DFT results

Sn on Si's site next to interstitial O in alpha-quartz SiO2 (space group P3221) (charge +1, spin 1/2, about C1 symmetry, nucleus: Si with 4 O at 1.60 to 1.62 Å, 3.5 Å from the atom with the most spin) was studied in HSE (remark: the isotropic part lacks core polarization), where its isotropic hyperfine constant a(²⁹Si) equals 0.61 MHz and its ²⁹Si anisotropic HFCC A_aniso (A∥ = A_iso + 2A_aniso) equals -0.30 MHz.

Within transition-state theory on r2SCAN+rVV10, the reaction [C2H3O2]* + Ru(acac)3 → acac* + [C2H3O2]Ru(acac)2 (Ru(acac)3 = tris(acetylacetonato)ruthenium) at a full inhibitor layer of acetic acid (bound by AcOH + NH2* → C2H3O2* + NH3; 4.3 per nm²), less one molecule per cell, on amorphous Si3N4 with 4.3 NH2 and 4.3 NH per nm² (1.16 nm² cell, gas at 10 Pa) (remark: not checked against measurements; its edge-sharing tetrahedra may be unusually reactive; one patch of a glass that a learned potential made; the slab has a lower form; with estimated vibrations) is found to have a log10 of the net rate per site in s⁻¹ at 150 °C, ignoring competing reactions of -32.3, a log10 of the net rate per site in s⁻¹ at 250 °C, ignoring competing reactions of -26.9 and a log10 of the net rate per site in s⁻¹ at 350 °C, ignoring competing reactions of -23.1.

Within r2SCAN+rVV10, the NiAl(110) surface carrying 8.7 adsorbed iodine atoms per nm², with no adsorbates beforehand (A = 0.92 nm² per surface cell) (remark: a rebuilt layer, which a real surface needn't reach; from a provisional projection) is found to have a mean I-Ni ICOHP (added I bonded to 1 Al and 1 Ni) of -1.58 eV, a mean I-Ni bond order ICOBI (added I bonded to 1 Al and 1 Ni) of 0.29, a mean I-Al ICOHP (added I bonded to 1 Al and 1 Ni) of -3.81 eV and a mean I-Al bond order ICOBI (added I bonded to 1 Al and 1 Ni) of 0.63.

The V_Al defect in Al-Mo compound Al5Mo (space group R-3c) was studied in PBEsol + transition-state theory with r2SCAN vibrations (remark: the same calculation in r2SCAN missed its lab check on diffusion in compounds), where its log10(D_defect,c / cm² s⁻¹) at 300 °C equals -7.8.

the gas-phase electron-impact dissociative ionization CH2NH2 + e⁻ → H⁺ + NH2CH + 2e⁻ (parent molecule: aminomethyl radical) was studied in CCSD(T)//ωB97X-D3(BJ) (remark: not checked against measurements), where its thermodynamic threshold energy at 0 K equals 16.69 eV.

An N atom (in C8H25HfN4; bonded to 2 C and Hf, and to Hf of the surface) of reacted Hf(NMe2)4 (turned into C8H25HfN4 (with H from the slab, on Hf and O)) on am-HfO2 with a surface OH concentration of 6.7 per nm² (θ = 0.84 nm⁻²) was studied in PBEsol ΔSCF on r2SCAN+rVV10 geometries (remark: its lab check passed, but had no case like this; one small patch, and a learned potential made the glass; other products may be lower), where its BE(N 1s) relative to E_vac of the surface prior to adsorption (single-line experimental calibration) equals 402.54 eV.

the Li-Ag-Pb compound Li2AgPb (space group F-43m) (r2SCAN-optimized geometry) was studied in HSE06 + Boltzmann transport with a constant mean free path (remark: the same calculation in r2SCAN missed its lab check), where its single-band carrier concentration at 295 K from the absolute value of the mean RH equals 2.62 ×10²² cm⁻³ and its μH/λ at 295 K (mean free path λ in nm) equals 1.85 cm2/V·s.

Within ωB97M-V//ωB97X-D3(BJ), the gas-phase dissociation W(NtBu)2(NMe2)2 → W(NtBu)2(NMe2) + NMe2 (remark: not checked against measurements) is found to have a bond cleavage energy at 0 K of 3.62 eV.

the reaction N2H4* → 2 NH2* on Rh(111) precovered with 4.0 Cl per nm² (1.01 nm² cell) was studied in harmonic transition-state theory on optB88-vdW//rev-vdW-DF2 (remark: the same calculation in rev-vdW-DF2 missed its lab check on clean surfaces' barriers), where its base-10 logarithm of the forward reaction rate constant in s⁻¹ at 200 °C equals 9.7, its base-10 logarithm of the forward reaction rate constant in s⁻¹ at 300 °C equals 10.4, its base-10 logarithm of the forward reaction rate constant in s⁻¹ at 400 °C equals 10.8 and its log10 of the reverse rate coefficient in s⁻¹ per surface site at 300 °C, for unit coverages of the reacting species equals 0.9.

An O atom (bonded to 2 In and 1 Zn; 3.64 Å from the defect) at an O vacancy holding one H (charge +1; as H on metal; the missing O was bonded to 3 In and 1 Ga; nearest metals In at 1.9 Å, In at 2.1 Å, Ga at 2.4 Å, In at 2.4 Å and Ga at 3.3 Å) in amorphous InGaZnO4 (a-InGaZnO4) was studied in r²SCAN (remark: not checked against measurements; a learned potential made the glass; includes a lasting rearrangement of the glass; without the cell's charged background, about 0.2 eV higher per unit of positive charge; with the core hole its sign may differ), where its initial-state ΔBE(O 1s) vs. the O mean in the defect-free film equals -0.18 eV and its ΔEB(O 1s, initial state) with respect to the same site in the defect-free cell equals 0.14 eV.

Within LAK on r2SCAN geometries, a Zn atom (bonded to 5 O; 3.36 Å from the defect) at an O vacancy holding one H (charge -1; as H on metal; the missing O was bonded to 3 Ga; nearest metals Ga at 1.4 Å, In at 2.1 Å, Zn at 2.4 Å, Ga at 3.3 Å and Ga at 3.4 Å) in a-InGaZnO (In:Ga:Zn = 1:3:2) (remark: such values missed their lab check; a learned potential made the glass; metals trap two of the electrons, and in HSE06 such forms are almost never as stable as charge +1) is found to have a C_Q(⁶⁷Zn) of -11.3 MHz.

SiH2Cl2 adsorbed on hydroxylated wurtzite ZnO(10-10), with 3.0 terminal OH, 3.0 bridging OH and 3.0 H2O per nm² (coverage 0.75 per nm², reacted: split into SiOH3Cl (with OH from the surface, unbound) and Cl (on Zn), 1 Si-Cl bond opened) was studied in rev-vdW-DF2//r2SCAN+rVV10 (remark: not checked against measurements; other products may be lower), where its reactive chemisorption energy, gas-phase reference (negative = exothermic) equals -1.49 eV.

Within PBEsol ΔSCF on r2SCAN+rVV10 geometries, an O atom (bonded to O and Al of the surface) of adsorbed atomic O on bare alpha-Al2O3 (0001) (θ = 0.73 nm⁻²) (remark: less sure, as electrons probably drifted into a level that the hole pulls down) is found to have a BE(O 1s) relative to E_vac of the surface prior to adsorption (single-line experimental calibration) of 536.45 eV and an O 1s binding energy shift relative to the substrate peak of 0.99 eV.

Within r²SCAN, the Sr-Pb compound Sr2Pb3 (space group P4/mbm) (r2SCAN-optimized geometry) is found to have a (ρ₀λ)_a, constant mean free path of 21.2 ×10⁻¹⁶ Ω m², a c-axis ρ₀λ figure of merit in the constant-mean-free-path approximation of 22.7 ×10⁻¹⁶ Ω m² and a ρ0λ from the directionally averaged conductivity in the constant-mean-free-path approximation of 21.7 ×10⁻¹⁶ Ω m².

the antiphase boundary on (0 1 1) with displacement vector 1/2[1 0 0] in fluorite AuAl2 was studied in r²SCAN, where its distance from the center of the largest interstitial hole to the nearest nucleus equals 2.61 Å.

Within harmonic transition-state theory on optB88-vdW//rev-vdW-DF2, the reaction N2H4* + O* → NH2NH* + OH* on Ru(0001) precovered with 11.8 O per nm² (1.02 nm² cell) (remark: the same calculation in rev-vdW-DF2 missed its lab check on clean surfaces' barriers; the barrier may be too low, as DFT didn't follow the whole path) is found to have a common logarithm of the rate constant of the forward reaction in s⁻¹ per site, at 200 °C and unit coverages of 4.6, a common logarithm of the rate constant of the forward reaction in s⁻¹ per site, at 300 °C and unit coverages of 6.0, a common logarithm of the rate constant of the forward reaction in s⁻¹ per site, at 400 °C and unit coverages of 7.0 and a log10 of the reverse rate coefficient in s⁻¹ per surface site at 300 °C, for unit coverages of the reacting species of 4.5.